Simulation summary

Q: What does PBEsol give for Mg2CdZn3Se6 (P3m1)?
A: The ρ is 4.674 g/cm^3, the nearest-neighbor distance averaged over all atoms is 2.488 Å, the lattice parameter a is 4.099 Å, the unit-cell edge length c is 20.29 Å and the mean distance d_avg of the 4 nearest atoms from the Se site is 2.520 Å.